Calculated properties

1. Sc2ZrMg [Pmm2, #25]: OFR2 DOS near E_F (about ±0.2 eV) 1.413 states/eV per atom, mean magnitude of the group velocity on the Fermi surface 1.913 10⁵ m/s
2. Ba2Au2Zn [Immm, #71]: DFT-HSE06 DOS near E_F (about ±0.2 eV) 0.383 states/eV per atom
3. NbCo5 [P-62m], on the lattice of MnCo5: mBEEF DOS near E_F (about ±0.2 eV) 1.052 states/eV per atom, spin polarization around the Fermi energy -37.14 %, largest atomic spin magnetic moment 1.495 μ_B
4. AgCu2Sn [I-4m2], on the lattice of AgCu2Al: OFR2 DOS near E_F (about ±0.2 eV) 0.239 states/eV per atom, mean magnitude of the group velocity on the Fermi surface 10.53 10⁵ m/s
5. LiHf2Ti [P4/mmm, #123]: DFT-HSE06 DOS near E_F (about ±0.2 eV) 0.539 states/eV per atom, mean magnitude of the group velocity on the Fermi surface 3.187 10⁵ m/s, Voigt–Reuss–Hill shear modulus 44.74 GPa, Hill-averaged Young's modulus 107.8 GPa, C11 159.4 GPa, C12 9.65 GPa
6. VZr2TiN4 [Cmmm, #65]: DFT-PBEsol DOS near E_F (about ±0.2 eV) 0.435 states/eV per atom, spin polarization around the Fermi energy -6.08 %, Voigt–Reuss–Hill shear modulus 171.2 GPa, Hill-averaged Young's modulus 423.3 GPa, largest atomic spin magnetic moment 1.021 μ_B, ν_H 0.236
7. BaCu4As2 [Cmmm], at 15 GPa: OFR2 DOS near E_F (about ±0.2 eV) 0.350 states/eV per atom
8. SrPtCuZn [R3m], +0.8% uniaxial strain along [1-100]: DFT-r2SCAN DOS near E_F (about ±0.2 eV) 0.357 states/eV per atom, mean magnitude of the group velocity on the Fermi surface 6.600 10⁵ m/s, ΔE vs. the undeformed cell 0.456 meV atom⁻¹, uniaxial tensile stress (negative in compression) 0.830 GPa
9. NiTeSe [Pmn21], on the lattice of PdTeSe: SG4 DOS near E_F (about ±0.2 eV) 0.595 states/eV per atom
10. PdCu5 [P-62m, #189]: r²SCAN+D3(BJ)-ATM DOS near E_F (about ±0.2 eV) 0.329 states/eV per atom
11. LaTaGe [P4/nmm]: DFT-HSE06 DOS near E_F (about ±0.2 eV) 0.525 states/eV per atom
12. LiYTe2 [P4/mmm, #123]: WC DOS near E_F (about ±0.2 eV) 0.188 states/eV per atom, mean magnitude of the group velocity on the Fermi surface 2.642 10⁵ m/s
13. Ti4AuSiN2 [P-6m2, #187]: mBEEF DOS near E_F (about ±0.2 eV) 0.407 states/eV per atom
14. Sc3ZrAs2 [P-4m2, #115], in the unit cell of Sc3ZrSb2: MS0 DOS near E_F (about ±0.2 eV) 0.758 states/eV per atom
15. PdB3 [P-6m2, #187]: MS-B86bl DOS near E_F (about ±0.2 eV) 0.299 states/eV per atom, mean magnitude of the group velocity on the Fermi surface 5.666 10⁵ m/s
16. LaIr [P63/mmc, #194]: HSEsol DOS near E_F (about ±0.2 eV) 0.293 states/eV per atom, mean magnitude of the group velocity on the Fermi surface 5.501 10⁵ m/s